diamond-cubic Ge (space group Fd-3m), Sn on Ge's site next to a vacancy of Ge, in its lowest form at each charge | DD-r2SCAN | (2−/1−) level relative to the valence band maximum 0.28 eV | ∂(ε(-1/-2) − E_VBM)/∂P 5 meV/GPa | pressure dependence of the (-1/-2) level depth below E_C, d(E_C − E_T)/dP 43 meV/GPa
Si2CN4 (space group Aea2), substitutional ruthenium on the carbon site (RuC) | DFT-HSE06 (remark: less sure for a partly filled d or f shell; a charge may not be stable; the carriers may be the host's own; the host's gap may be too narrow) | (1+/2+) level relative to the valence band maximum 0.04 eV | (1+/2+) level's depth below the conduction band minimum 5.74 eV
Sn interstitial in a-Si4O5N2, mean over cells' lowest sites | DD-PBE0 on r2SCAN geometries (remark: not checked against measurements; a learned potential made the glass; charge or spin leaves the guest in some cells) | (1+/2+) level relative to the valence band maximum 3.44 eV | (0/1+) level relative to the valence band maximum 3.76 eV
α-Al2O3, interstitial copper atom (Cu(i)), net spin 1 μB at charge 0 and 0 μB at charge -1, in a metastable form at charge 0 | DFT-HSE06 (remark: one charge is never the lowest (negative U)) | (1−/0) level relative to the valence band maximum 6.59 eV | (1−/0) level's depth below the conduction band minimum 1.52 eV
alpha-GeSe, substitutional bismuth on the germanium site (BiGe) | DD-RSH-CAM (remark: spin-orbit coupling matters here, and is left out; this method missed its lab check) | (1−/1+) level relative to the valence band maximum 1.16 eV | (1−/1+) level's depth below the conduction band minimum 0.14 eV
2H-MoSe2 (space group P6_3/mmc), substitutional palladium on the molybdenum site (PdMo) | G0W0@r2SCAN + r2SCAN+rVV10 relaxation energies (remark: less sure for a partly filled d or f shell; not converged with the cell's size; not checked against measurements) | (1−/0) level relative to the valence band maximum 0.62 eV
diamond (C), pair made of a substitutional germanium atom and a substitutional beryllium atom (GeC–BeC), in its lowest form at each charge | DD-r2SCAN (remark: the pair may not be bound) | (2−/1−) level relative to the valence band maximum 4.48 eV | ∂(ε(-1/-2) − E_VBM)/∂P 7 meV/GPa | pressure dependence of the (-1/-2) level depth below E_C, d(E_C − E_T)/dP -2 meV/GPa
rhombohedral MoS2, substitutional iridium on the molybdenum site (IrMo) | DFT-HSE06 (remark: spin-orbit coupling matters here, and is left out; less sure for a partly filled d or f shell) | (0/1+) level relative to the valence band maximum 0.40 eV | (0/1+) level's depth below the conduction band minimum 0.89 eV | (1−/0) level relative to the valence band maximum 0.81 eV | (1−/0) level's depth below the conduction band minimum 0.48 eV
Mn interstitial in a-HfO2, mean over cells' lowest sites | r2SCAN+rVV10 on r2SCAN geometries (remark: not checked against measurements; a learned potential made the glass; an electronic state is unsure; charge or spin leaves the guest in some cells) | (1+/2+) level relative to the valence band maximum 3.19 eV
HfZrO4 (space group Pc), pair made of an oxygen monovacancy and substitutional scandium on the hafnium site (VO–ScHf), on the O site with 2 Hf + 1 Zr neighbours at a mean 2.11 Å, net spin 0 μB at charge +1 and 1 μB at charge 0 | HISS (remark: this method missed its lab check) | (0/1+) level relative to the valence band maximum 4.72 eV | (0/1+) level's depth below the conduction band minimum 1.77 eV
B-Nb2O5 (space group C2/c), interstitial platinum atom (Pt(i)) | r2SCAN with HSE06 band edges (remark: a lower state may be missing; spin-orbit coupling matters here, and is left out; less sure for a partly filled d or f shell; an unsure finite-size correction; a charge may not be stable; the host's gap is unsure) | (4+/5+) level relative to the valence band maximum 0.68 eV | (4+/5+) level's depth below the conduction band minimum 3.38 eV
Al8SbAs7 (space group F-43m), substitutional lead on the aluminum site (PbAl), an ordered alloy, on the 16e site with 4 As neighbours at a mean 2.48 Å | G0W0@r2SCAN + r2SCAN relaxation energies (remark: spin-orbit coupling matters here, and is left out; not converged with the cell's size; not checked against measurements) | (0/1+) level relative to the valence band maximum 1.31 eV